Simulation summary

ωB97M-V//ωB97X-D3(BJ) gives the gas-phase silylation Rh(EtCp)(cod) + SiH4 → Rh(SiH3)(cod) + EtCpH (EtCpH: 1-ethylcyclopentadiene, cod: 1,5-cyclooctadiene) an Eckart transmission coefficient for the highest-energy transition state at 100 °C of 1, an Eckart transmission coefficient for the highest-energy transition state at 200 °C of 1, an Eckart transmission coefficient for the highest-energy transition state at 300 °C of 1 and an Eckart transmission coefficient for the highest-energy transition state at 400 °C of 1.